Computed values

## Tl3SrCl5 (space group Cm)
r²SCAN+rVV10 results
enthalpy of formation: -1.7 eV per atom